DFT results

| Crystal | Space group | System | Theory | Mean radial displacement of the defect's first coordination shell (positive outward) [angstrom] | Displacement d<sub>max</sub> of the most displaced host atom [angstrom] |
|---|---|---|---|---|---|
| ordered Sn<sub>0.75</sub>Ge<sub>0.25</sub>O<sub>2</sub> | Immm | neutral Sn vacancy (site 2 of 2), supercell size: 24 atoms | r²SCAN | 0.085 | 0.368 |
| NbW3S4Se4 | P3m1 | neutral W vacancy (site 2 of 3), 36-atom cell | PBE+D3(BJ) | 0.002 | 0.106 |
| α-BiFeO<sub>3</sub> | - | neutral Fe vacancy, supercell size: 30 atoms | GGA-PBE | 0.238 | 0.287 |
| MnCo2Ge | Fm-3m | neutral Co vacancy, 32-atom cell | GGA-PBE | -0.091 | 0.111 |